crystal, symmetry, case, theory, remark, result, measured
Ta3O8, Pmma, -, r2SCANh, -, net magnetic moment μ 0.09 μB per atom, -
Be2PN3, "Cmc21, No. 36", -, r2SCAN+rVV10, -, compression modulus 234 GPa, -
Ba2Ca2As2O, "I4/mmm, No. 139", -, diffusion Monte Carlo on cohesion (with LDA's fixed nodes), -, diffusion Monte Carlo cohesive energy 4.09 eV/atom, -
Ti3GeC2, "P63/mmc, No. 194", -, the RPA on formation and cohesion (on r2SCAN's orbitals), from hcp Ti, RPA formation energy -0.89 eV/atom, -
Ti2Ni2Be15, "R-3m, No. 166", -, derived from VASP (r2SCAN) and from the RPA on formation and cohesion (on r2SCAN's orbitals), -, shift in formation energy E_f on going from DFT to RPA 0.02 eV/atom, -
HgAs2O6, "P-31m, No. 162", -, hybrid DFT (HSE06), -, computed band gap 2.60 eV, -
chalcopyrite CdGeAs2, I-42d, -, hybrid DFT (HSE06), -, "computed smallest direct band-gap energy Eg,dir 0.44 eV; crystal density 5.49 g/cm³; energy relative to competing phases -24 meV atom⁻¹", "band gap 0.53 eV (chalcopyrite, 298 K), density 5.6 g/cm³ (chalcopyrite, pycnometric)"
half-Heusler ScPtBi, -, -, DFT (r2SCAN), -, net magnetic moment μ 0.00 μB per atom, -
Lu3Mn4Ge4, Immm, (011) surface, DFT (r2SCAN), -, electron work function 3.30 eV, -
Hf2Mn3Ir, "R-3m, No. 166", -, DFT (r2SCAN), the magnetic order is undecided, max. atomic moment 3.09 μB; volume magnetization μ0M 0.00 T; abs(P(EF)) 0.00 %; energy gain of the FM state over the most stable alternative spin configuration -54 meV per magnetic atom, -
In2Ti2O7, "C2/m, No. 12", -, hybrid DFT (HSE06), -, computed band gap 4.86 eV, -
K2NaAs, "P63/mmc, No. 194", -, r2SCAN+rVV10, -, cell volume per atom 31.6 Å³/atom, -
LiGeCl3(11-26) slab, "R3c, No. 161", -, r2SCAN+rVV10, -, surface energy 0.24 J/m^2, -
Ti3Zn2Al2, "I4/mmm, No. 139", -, DFT (r2SCAN), the magnetic order is undecided, net magnetic moment μ 0.00 μB per atom, -
ZrMnFe, "Amm2, No. 38", "double counting: fixed, bands: pbesol, kelvin: 300", PBEsol+DMFT at 300 K with a fixed double counting, -, share of the density of states projected onto magnetic ions at the poorer gap edge in dynamical mean-field theory (0 if there is no gap or a wide band sets it) 0.00 %, -
CaIn2As2, "P63/mmc, No. 194", -, r2SCAN+rVV10, -, net magnetic moment μ 0.00 μB per atom, -